GGA-PBEsol run on tetragonal HoAgSe2 (holmium silver selenide) (space group I41/amd, no. 141) (remark: doubtful) finished: near-Fermi-level density of states (DOS, window half-width ≈ 0.2 eV) = 0.776 states/eV per atom, electron spin polarization in an energy window around E_F = -83.23 %
revPBE run on rock-salt LaSb (space group Fm-3m) (remark: doubtful) finished: near-Fermi-level density of states (DOS, window half-width ≈ 0.2 eV) = 0.126 states/eV per atom
GGA-PBE run on Z-phase CrNNb finished: near-Fermi-level density of states (DOS, window half-width ≈ 0.2 eV) = 0.395 states/eV per atom
GGA-PBEsol run on tetragonal Ni-Ru compound NiRu (space group P4/mmm, no. 123) finished: near-Fermi-level density of states (DOS, window half-width ≈ 0.2 eV) = 1.425 states/eV per atom, Fermi velocity averaged over the Fermi surface = 3.585 10⁵ m/s
RPBE run on orthorhombic TiIrO4 (titanium iridium oxide) (space group Cmmm, no. 65), +5.4% shear strain between [010] and [100] finished: near-Fermi-level density of states (DOS, window half-width ≈ 0.2 eV) = 0.401 states/eV per atom
GGA-PBE run on MoFe (space group P4/mmm) finished: near-Fermi-level density of states (DOS, window half-width ≈ 0.2 eV) = 0.823 states/eV per atom, electron spin polarization in an energy window around E_F = -15.28 %, maximum local spin moment = 2.593 μ_B
AM05 run on tetragonal Fe-Co compound FeCo3 (space group P4/mmm, no. 123), +2% biaxial strain in the (100) plane finished: near-Fermi-level density of states (DOS, window half-width ≈ 0.2 eV) = 1.118 states/eV per atom, Fermi velocity averaged over the Fermi surface = 2.921 10⁵ m/s, electron spin polarization in an energy window around E_F = -70.74 %, maximum local spin moment = 2.622 μ_B
SCAN run on trigonal HfZrTiN3 (hafnium zirconium titanium nitride) (space group P3m1, no. 156), +3% biaxial strain in the (0001) plane finished: near-Fermi-level density of states (DOS, window half-width ≈ 0.2 eV) = 0.340 states/eV per atom